DFT results

Compound & Symmetry & Case & Functional & Density of states within about 0.2 eV of the Fermi energy [states/eV per atom] \\
\hline
HfZrSe4 & Cmmm & on the lattice of HfVSe4 & WC & 0.105 \\
Hf4MoN5 & R-3m & - & PBEsol & 0.406 \\